Simulation summary

α-MoTe2, Mo 3d5/2 XPS peak; HSE06; core-level-to-VBM binding energy difference: 226.69 eV
SrYAgSe3 (strontium yttrium silver selenide) (space group Cmcm); r2SCAN+rVV10; slope of ω(P) for the highest-energy phonon: 4.2 cm-1/GPa; Grueneisen coefficient of the highest-lying vibrational mode: 1.11; lowest mode gamma of vibrations at 50 cm-1 or higher: 0.71; elastic bulk modulus: 52 GPa
AcBrClF (space group R3m), at 300 K; r2SCAN+rVV10; 50% thermal conductivity accumulation frequency: 35 cm-1; 90% thermal conductivity accumulation frequency: 87 cm-1
NiTaO4 (space group P2/c); r2SCAN+U; phonon band center: 378 cm-1; equivalent Debye temperature for the first phonon frequency moment: 726 K; maximum phonon gap width Δω_max: 42 cm-1; zero-point vibrational energy: 70.4 meV atom⁻¹; gravimetric heat capacity at constant volume (298 K): 0.368 J/(g K)
GeRuS (space group Pmn21), at 300 K; r2SCAN; cubic anharmonic force as a percentage of the harmonic force at classical thermal displacements: 13; percentage contribution of four-phonon processes to the scattering of heat-carrying phonons: 2; wave-like tunneling share of κ_L in percent: 1
BaRhSbO6 (space group P312), at 300 K; r2SCAN; κ_ph: 4.7 W/m-K; isotopically pure lattice thermal conductivity: 4.7 W/m-K; polycrystalline lattice thermal conductivity (100 nm grain size): 3.6 W/m-K; lattice heat diffusivity: 2.3 mm²/s; volumetric heat capacity at constant volume: 2.06 MJ/(m³ K); specific-heat-weighted anharmonic phonon linewidth in percent of frequency: 1.7
Zn3WN4 (zinc tungsten nitride) (space group Pmn21); r2SCAN; Raman shift Δν̃ of the most intense peak: 889 cm-1; area percentage of the strongest Raman peak: 72; scattering efficiency of the most intense Raman band: 1400 ×10⁻⁹ per cm per sr; differential Raman cross section per unit volume summed over all lines: 1900 ×10⁻⁹ per cm per sr; directionally averaged high-frequency permittivity: 6.33
Ba3MgRu2O9 (barium magnesium ruthenium oxide) (space group P-3m1); r2SCAN; vibrational contribution to the free energy at 50 K: 59 meV atom⁻¹; vibrational contribution to the free energy at 100 K: 57 meV atom⁻¹; vibrational contribution to the free energy at 200 K: 47 meV atom⁻¹; vibrational contribution to the free energy at 298 K: 28 meV atom⁻¹; vibrational contribution to the free energy at 600 K: -65 meV atom⁻¹; vibrational contribution to the free energy at 1000 K: -246 meV atom⁻¹